DFT results

[HSEsol] UReB4(010) slab [#65], 13.9 Å film: calculated band gap = 0.00 eV
[r²SCAN] K2YSbS4 [#10], point defect Vac_K^{×} (site 1 of 2), 32-atom cell, from the pure elements: defect formation energy = 2.85 eV